First-principles data

Ba3ThB24 in Im-3m was studied in DFT (r2SCAN), where its bulk modulus equals 166 GPa.

Within DFT (r2SCAN), Cs10AgCu4Nb4SbTe20 in C2 is found to have a bulk modulus of 13 GPa.

Ca3FeAlSi3O12 in Ia-3 was studied in r²SCAN+U, where its bulk modulus equals 163 GPa.

Within DFT (r2SCAN), ErMgNi in P-62m is found to have a bulk modulus of 75 GPa.

KMgMnAs2 in I-4m2 was studied in DFT (r2SCAN), where its bulk modulus equals 25 GPa.

LiY2CuSe4 in P2/m was studied in DFT (r2SCAN), where its bulk modulus equals 50 GPa.

MoFe3B4 in Pm was studied in DFT (r2SCAN), where its bulk modulus equals 239 GPa.

Rb2Sn2O3 in R-3m was studied in r²SCAN+rVV10, where its bulk modulus equals 33 GPa.

Within DFT (r2SCAN), IrPt20Cu7Au4 in P4/mmm is found to have a bulk modulus of 231 GPa.

Mg4Pd7Bi in P4/nmm was studied in DFT-PBEsol, where its bulk modulus equals 76 GPa.

Within DFT (r2SCAN), Ni3Ga2Al in P1 is found to have a bulk modulus of 168 GPa.

Tl2WO6 in P321 was studied in r²SCAN+U, where its bulk modulus equals 135 GPa.

Within DFT (r2SCAN), Mn2CoNiGe2 in P21/m is found to have a bulk modulus of 120 GPa.

Hf3Pb2CN in P21/m was studied in DFT (r2SCAN), where its bulk modulus equals 66 GPa.

BiScO2(OH)2 in Cm was studied in r²SCAN+D4, where its bulk modulus equals 82 GPa.

Within DFT (r2SCAN), Ni2Cu3Bi in P4/nmm is found to have a bulk modulus of 55 GPa.

Within DFT (r2SCAN), Cd7(BO3)4 in P21/c is found to have a bulk modulus of 93 GPa.

Within r²SCAN+rVV10, Mg3SiO in P4/mbm is found to have a bulk modulus of 87 GPa.

Hg3Pb in Cmcm was studied in DFT (r2SCAN), where its bulk modulus equals 24 GPa.

LaCo3Ga4 in P4/mmm was studied in DFT (r2SCAN), where its bulk modulus equals 104 GPa.

BaMgSb in P4/nmm was studied in DFT (r2SCAN), where its bulk modulus equals 29 GPa.

Within r²SCAN+rVV10, Th2CdZnAs2N2 in R3m is found to have a bulk modulus of 98 GPa.

Ac3Cu4Ge4 in Immm was studied in DFT (r2SCAN), where its bulk modulus equals 83 GPa.

Y7BeIr16O48 in P31m was studied in DFT (r2SCAN), where its bulk modulus equals 144 GPa.

Within DFT (r2SCAN), MgBeF4 in Cmcm is found to have a bulk modulus of 61 GPa.

Within r²SCAN+U+rVV10, Mn7Pt2I14 in P-3 is found to have a bulk modulus of 20 GPa.

RhPdP in Pnma was studied in DFT (r2SCAN), where its bulk modulus equals 189 GPa.

CaY3BiSi3O13 in P-3 was studied in DFT (r2SCAN), where its bulk modulus equals 135 GPa.

Within DFT (r2SCAN), Hf29TiO32N18 in Cm is found to have a bulk modulus of 199 GPa.

Au2In3 in P63/mmc was studied in DFT (r2SCAN), where its bulk modulus equals 77 GPa.

Within r²SCAN+rVV10, Ta2VSe2S4 in Cm is found to have a bulk modulus of 46 GPa.

Within r²SCAN+rVV10, CsPt4Cd2In5 in P4/nmm is found to have a bulk modulus of 57 GPa.